According to PBEsol ΔSCF on r²SCAN+rVV10 geometries, a C atom (bonded to 3 H and Hf, and to 2 Ru of the surface) of intact adsorbed HfCp2Me2 on pristine Ru(0001) (θ = 0.99 nm⁻²) (remark: not checked against measurements; partly dissociated, with a bond stretched by over 18%) has a core-level C 1s binding-energy shift (relative to C bonded to 3 H and Hf in gaseous HfCp2Me2, after adding the adsorbate-free surface's work function) of 1.38 eV.

At the r²SCAN+rVV10 level, the band of the C-H stretch of CH3 bonded to N (the lower in wavenumber of 2 such; one mode per cell) at the reacting site after the step SiMe3(NMe2) → SiMe3* + NMe2* on bare Mo(110) surface (simulation cell of 1.1 nm²) (remark: such values missed their lab check in r2SCAN+rVV10; the product may have lower forms) shows a band position (harmonic approximation) of 2867 cm⁻¹, a Morse estimate of the anharmonic vibrational wave number of 2713 cm⁻¹ and a harmonic band position after H → D exchange of 2070 cm⁻¹.

At the r²SCAN with HSE06 band edges level, an arsenic interstitial defect (As_i) in cubic dysprosium oxide (optimal growth conditions for doping, As at 0 eV on a chemical-potential scale where the pure element is 0) (remark: a lower state may be missing; the guest's 4f shell is frozen; not checked against measurements) shows a ΔE_f(q = +2) with the Fermi energy at the VBM of -0.92 eV and a ΔE_f(q = +1) with the Fermi energy at the VBM of 1.39 eV.

At the harmonic transition-state theory on optB88-vdW//rev-vdW-DF2 level, the AlI2* + NiCl2* → AlClI2* + NiCl* step on the (100) surface of NiAl with Al termination (remark: the same calculation in rev-vdW-DF2 missed its lab check on barriers; a lower minimum than the products' lies just after the saddle) shows a log10 of the reverse reaction rate per site in s⁻¹ at unit coverages and 300 °C of 8.3.

According to r²SCAN + transition-state theory, O interstitial in amorphous In-Zn-O (In:Zn = 2:1) (site average) (remark: a learned potential made the glass; not checked against measurements; it may sooner change its charge at most sites; a lower hop is often missed) has a log10 of the O-O bond-switching rate per second to another O pair over the lowest barrier, charge 0, T = 100 °C of 0.3, a log10 of the O-O bond-switching rate per second to another O pair over the lowest barrier, charge 0, T = 250 °C of 4.1 and a log10 of the O-O bond-switching rate per second to another O pair over the lowest barrier, charge 0, T = 400 °C of 6.2.

According to DFT-PBEsol, the band of the O-H stretch of hydrogen-bonded OH bonded to Hf and Si (one mode per cell) at the reacting site after the step O-HfCl3* + H2O2 → O-HfCl2(OOH)* + HCl (earlier: HfCl4 binds at O-H and loses Cl as HCl) on α-cristobalite SiO2(101) slab bearing 4.9 single silanols (≡Si-OH) per square nanometer of surface (simulation cell of 1.6 nm²) (remark: not checked against measurements; the product may have lower forms) has an I_IR per cell (E ⊥ surface) of 15 km/mol.

According to PBEsol on r²SCAN geometries, dissolved Ir in NiSi2 (Fm-3m) (rich limits set by the pure elements or spontaneous vacancies, ignoring other compounds) (remark: not checked against measurements) has an activation energy for interstitial diffusion at equilibrium under Ni-rich conditions, referenced to the most stable site of 4.56 eV and an activation energy for interstitial diffusion at equilibrium under Si-rich conditions, referenced to the most stable site of 5.26 eV.

According to HSE06 on r²SCAN geometries, a Ga atom (bonded to 5 O at 1.83 to 2.16 Å) in amorphous 2:1:2 indium-gallium-zinc oxide (sample 7, generated by quenching, no defect introduced) (remark: such values missed their lab check; a learned potential made the glass) has a gallium-71 quadrupolar coupling C_Q of 22.5 MHz.

According to HSE06 + one-dimensional multiphonon theory, the aluminum-hydrogen pair (Al_Si–H_i) in beta-silicon nitride (M_tot = 1 μ_B at q = -1, M_tot = 0 μ_B at q = -2) (remark: one charge is never the lowest (negative U); it has rearranged away from the named sites; the pair isn't bound at some charges; one vibration describes it poorly; depends on where the coupling is taken; such values missed their lab check badly, and real capture can be far faster) has an electron-capture cross section of the -1 charge state at 300 K, direct multiphonon process of 8.8e-20 cm², an electron-capture cross section of the -1 charge state at 150 K, direct multiphonon process of 1.1e-20 cm², an electron-capture cross section of the -1 charge state at 450 K, direct multiphonon process of 2.9e-19 cm², a nonradiative electron capture coefficient at 300 K, direct multiphonon emission, for a center initially in charge state -1 of 1.2e-12 cm³/s and a thermal activation energy of σ_n near 300 K, electron capture at q = -1 of 0.08 eV.

According to HSE06 on r²SCAN+rVV10 geometries, 2H-WSe2 (P63/mmc) with Cl on 6.25% of the Se sites (2.0×10²¹ cm⁻³) (bulk layered crystal, periodic array of neutral dopants, at the undoped r2SCAN+rVV10 lattice, no spin-orbit coupling) (remark: not checked against measurements) has an E_F − E_C (rigid-band approximation, undoped host at the same electron concentration) of 0.310 eV and a DOS at the Fermi level in the rigid-band approximation (undoped host, same electron density) of 1.4e+22 per eV per cm³.

According to HSE06 ΔSCF on r²SCAN+rVV10 geometries, a surface C atom (bonded to 3 C, and to Hf of the adsorbate; 0.1 Å above the adsorbate-free surface's top heavy atom) beside the adsorbed product of the step C-H* + HfCl4 → C-HfCl3* + HCl on H-terminated diamond(111) surface, one H atom per outermost C atom (θ = 1.14 nm⁻²) (remark: its lab check passed, but had no case like this; the product may have lower forms) has a C 1s core ionization energy (relative to the vacuum level of the surface with no adsorbate, calibrated using one experimental peak) of 287.48 eV and a binding energy offset of the carbon 1s photoemission peak from the substrate's own peak of -0.75 eV.

According to harmonic transition-state theory on r²SCAN+rVV10//rev-vdW-DF2, the reaction Ir(CH2CHCHCH2)(Cp)* → Ir(cyclo[CCHCHCHCH])(CH2CHCHCH2)* + H* on Ir(211) precovered with 7.7 CO per nm² (A = 1.82 nm²) (remark: the same calculation in rev-vdW-DF2 missed its lab check on clean surfaces' barriers; may be too fast, as any rise to the separated fragments isn't counted) has a log₁₀ of the forward rate constant k_f (s⁻¹) at 200 °C of 3.3, a log₁₀ of the forward rate constant k_f (s⁻¹) at 300 °C of 4.9, a log₁₀ of the forward rate constant k_f (s⁻¹) at 400 °C of 6.1 and a log10 of the reactive sticking probability at 300 °C, assuming no blocking by the layer of 0.0.

According to ωB97M-V/SMD//B3LYP-D4, anionic HF2⁻ cleavage of the Sn-O bond of the Sn(CH3)(OH)2-OSn(OH)2CH3 cluster (tin-oxo resist model) in water (3 additional explicit water molecules, 1 M etchant, pathway in which the metal first binds the incoming group) (remark: this method missed its lab check; the metal has fewer neighbors than in many solids, so may react far more easily than its film; the metal may hold too few waters; ωB97M-V's barriers on metals are below measured ones; forms with a further bridge, which can be much lower, were left out) has a Δ‡G at 25 °C (greatest increase from the reactants or any preceding local minimum) of 26.7 kJ mol⁻¹ and a log10 of the Eyring rate constant per bond (s⁻¹) at 25 °C and 1 M etchant of 8.1.

At the hybrid DFT (HSE06) level, Ba on Bi's site in Aurivillius-phase SrBi2Ta2O9 (Cmc21) (remark: the host's gap is unsure; not checked against measurements) shows a (3+/2+) level relative to the valence band maximum of 0.91 eV, a (3+/2+) level's depth below the conduction band minimum of 2.84 eV, a (2+/-) level relative to the valence band maximum of 1.07 eV and a (2+/-) level's depth below the conduction band minimum of 2.69 eV.

According to transition-state theory on r²SCAN+rVV10, the reaction O-H* + Ta(NMe2)5 → O-Ta(NMe2)4* + HNMe2 (first ligand exchange) on Ge(100)-(2×1) with one OH and one H per dimer, all OH on the same side of the dimer row (surface supercell of 1.28 nm²) (remark: this method missed its lab check on barriers) has a lg(k/s⁻¹), adsorbed state → TS, at 100 °C of 11.8, a lg(k/s⁻¹), adsorbed state → TS, at 200 °C of 11.9, a lg(k/s⁻¹), adsorbed state → TS, at 300 °C of 12.0 and a lg(k/s⁻¹), adsorbed state → TS, at 400 °C of 12.0.

At the ωB97M-V//ωB97X-D3(BJ) level, gaseous NbCl5(py) (name: pentachloro(pyridine)niobium) (remark: not checked against measurements) shows an ionisation energy (vertical) of 10.29 eV, an AIE of 9.40 eV, a VEA of 2.63 eV, an adiabatic electron affinity (AEA) of 3.07 eV and a first VDE of the corresponding monoanion of 3.30 eV.